First-principles data

Al3 B1 N1 P3 [Cm]
functional: PET-OMAD-S+D3(BJ) (machine-learned potential)
modulus of rigidity (Hill average): 55.25 GPa
Hill Young's modulus EH: 141.7 GPa
VRH Poisson's ratio: 0.282
longitudinal wave speed cL in a polycrystal: 8.159 km/s
speed of sound (shear waves, polycrystal): 4.492 km/s
Debye temperature from elastic constants: 603.6 K

holmium titanium germanide (HoTiGe) [P4/nmm], (001) surface plane, 7.6 Å film
functional: PBEsol+U
net magnetic moment μ: 1.29 Bohr magnetons per atom

Pt2AuCu2Pd3 intermetallic [C2/m]
functional: r²SCAN-L
DOS near EF (about ±0.4 eV): 0.896 states/eV per atom

NiNb2S6 [C2/m], neutral Nb interstitial, 27-atom cell, from the pure elements
functional: N12
remark: doubtful: it includes the strain energy of another functional's geometry
formation energy: -1.10 eV

Bi1 P1 Sc2(11-20) surface [R3m], 7.4 Å film
functional: DFT-PBEsol
theoretical Eg: 0.00 eV

ordered Sn0.125Si0.875C [Fmm2]
functional: GFN1-xTB (tight binding)
compression modulus: 197 GPa

TaWMo2 intermetallic, film with its surfaces parallel to the (010) planes, about 9 Å thick (on the ordered crystal's own axes), with Ru for the outermost Mo
functional: HISS+SOC
theoretical Eg: 0.00 eV

Li2 S2 Si1 Te2 Zn1 [C2]
functional: WC
volume per atom: 22.9 Å³/atom